{"formula": "reaction MoH2Cp2(g) + 6 O3(g) → Mo(s) + 8 CO2(g) + 2 CO(g) + 6 H2(g)", "xc": "ωB97M-V with measured sublimation enthalpies", "remark": "this method missed its lab check", "ΔH_rxn(298 K) [eV]": -48.39}
{"formula": "reaction Ni(acac)2(g) + 21/5 chd(g) → Ni(s) + 21/5 C6H6(g) + 3 C2H4(g) + 4 CO(g) + 26/5 H2(g)", "case": "acac: acetylacetonate, chd: 1,3-cyclohexadiene", "xc": "CCSD(T) with measured sublimation enthalpies", "ΔH_rxn(298 K) [eV]": 3.75}
{"formula": "the reaction 4 [Al(N(CH3)2)3]2(g) + TaBr5(g) → Al3Ta(s) + 5 Al(N(CH3)2)2Br(g) + 7 HN(CH3)2(g) + 7 CH3NCH2(g)", "xc": "ωB97M(2) with measured sublimation enthalpies and rev-vdW-DF2's formation energy of the solid", "remark": "the same calculation in ωB97M-V missed its lab check", "ΔH_rxn(298 K) [eV]": 16.92}
{"formula": "5 Ti(C₆H₆)₂ (g) + 3 SiH₃N(CH₃)₂ (g) → Ti₅Si₃ (s) + 10 C₆H₆ (g) + 3 CH₃NCH₂ (g) + 6 H₂ (g)", "xc": "CCSD(T) with measured sublimation enthalpies and rev-vdW-DF2's formation energy of the solid", "ΔH_rxn(298 K) [eV]": -1.92}
{"formula": "deposition of W(s) from WBr₅(g) and 5/2 CH₃CH(CH₃)OH(g), releasing 5/2 CH₃C(CH₃)O(g) and 5 HBr(g)", "xc": "ωB97M(2) with measured sublimation enthalpies", "remark": "the same calculation in ωB97M-V missed its lab check", "ΔH_rxn(298 K) [eV]": 2.19}
{"formula": "reaction 2 Ti(N(CH3)2)2Cl2(g) + 4 SiH2I2(g) → TiSi2(s) + TiCl4(g) + 2 SiI4(g) + 4 CH3NCH2(g) + 6 H2(g)", "xc": "ωB97M-V with measured sublimation enthalpies and rev-vdW-DF2's formation energy of the solid", "remark": "this method missed its lab check", "ΔH_rxn(298 K) [eV]": 4.48}
{"formula": "the reaction MoF6(g) + 14/3 SiH3Cl(g) → MoSi2(s) + 7/6 SiCl4(g) + 3/2 SiF4(g) + 7 H2(g)", "xc": "ωB97M(2) with measured sublimation enthalpies and rev-vdW-DF2's formation energy of the solid", "remark": "the same calculation in ωB97M-V missed its lab check", "ΔH_rxn(298 K) [eV]": -10.19}
{"formula": "reaction 1/2 [CoCl2]2(g) + Si2Cl6(g) → Co(s) + 2 SiCl4(g)", "xc": "ωB97M(2) with measured sublimation enthalpies", "remark": "the same calculation in ωB97M-V missed its lab check", "ΔH_rxn(298 K) [eV]": -1.86}
{"formula": "the reaction 2 Ni(tmeda)Cl2(g) + 7 Al(C2H5)3(g) → Ni2Al3(s) + 4 Al(C2H5)2Cl(g) + 2 tmeda(g) + 13 C2H4(g) + 13/2 H2(g)", "case": "tmeda: tetramethylethylenediamine", "xc": "ωB97M-V with measured sublimation enthalpies and rev-vdW-DF2's formation energy of the solid", "remark": "this method missed its lab check", "ΔH_rxn(298 K) [eV]": 5.22}
{"formula": "reaction Ti(N(CH3)2)3Cp(g) + 1/2 Si2Cl6(g) → TiSi(s) + 4 C2H4(g) + 3 HCN(g) + 1/2 H2(g) + 3 HCl(g)", "xc": "ωB97M(2) with measured sublimation enthalpies and rev-vdW-DF2's formation energy of the solid", "remark": "the same calculation in ωB97M-V missed its lab check", "ΔH_rxn(298 K) [eV]": 8.47}
{"formula": "the reaction Ti(N(CH3)2)2Cl2(g) + 1/2 [AlCl3]2(g) + 5/2 H2(g) → TiAl(s) + HN(CH3)2(g) + CH3NCH2(g) + 5 HCl(g)", "xc": "CCSD(T) with measured sublimation enthalpies and rev-vdW-DF2's formation energy of the solid", "ΔH_rxn(298 K) [eV]": 7.59}
{"formula": "the reaction Ru(cymene)(chd)(g) + 69/4 O2(g) → Ru(s) + 16 CO2(g) + 17/2 H2(g) + 5/2 H2O(g)", "case": "chd: 1,3-cyclohexadiene, cymene: p-cymene", "xc": "CCSD(T) with measured sublimation enthalpies", "ΔH_rxn(298 K) [eV]": -72.24}
{"formula": "reaction RuH2(PF3)4(g) + AlH3(N(CH3)3)(g) → RuAl(s) + N(CH3)3(g) + 4 PF3(g) + 5/2 H2(g)", "xc": "ωB97M-V with measured sublimation enthalpies and rev-vdW-DF2's formation energy of the solid", "remark": "this method missed its lab check", "ΔH_rxn(298 K) [eV]": 0.83}
{"formula": "the reaction Ti(C6H6)2(g) + 9 AlH(CH3)2(g) → Al3Ti(s) + 6 Al(CH3)3(g) + 2 C6H6(g) + 9/2 H2(g)", "xc": "CCSD(T) with measured sublimation enthalpies and rev-vdW-DF2's formation energy of the solid", "ΔH_rxn(298 K) [eV]": -5.33}
{"formula": "the reaction CoCp(CO)2(g) + Si2H6(g) → CoSi2(s) + CpH(g) + 2 CO(g) + 5/2 H2(g)", "xc": "ωB97M-V with measured sublimation enthalpies and rev-vdW-DF2's formation energy of the solid", "remark": "this method missed its lab check", "ΔH_rxn(298 K) [eV]": -2.02}
{"formula": "reaction Pt(acac)2(g) + 19 O3(g) → Pt(s) + 6 CO2(g) + 4 CO(g) + 19 O2(g) + 7 H2O(g)", "case": "acac: acetylacetonate", "xc": "ωB97M-V with measured sublimation enthalpies", "remark": "this method missed its lab check", "ΔH_rxn(298 K) [eV]": -75.43}